First-principles data

r²SCAN+rVV10 predicts that RbRhOF₄ [C2/m] has a ΔEf of -1.93 eV/atom. r2SCAN gives RbCoO₂ [Cmcm] a ΔEf of -1.43 eV/atom. r2SCAN predicts that Ag2LaLuS4 [Pc] has a ΔEf of -1.55 eV/atom. PBE predicts that Sr₂Mn₂NiSb₄ [P4mm] has a ΔEf of -0.47 eV/atom.